Simulation summary

When Pt27Cu5 (space group P4/mmm) is calculated with r²SCAN, the volume is 14.8 Å³/atom.
When Cs2TeBr2F4 (space group P-1) is calculated with r²SCAN, the bulk modulus is 10 GPa.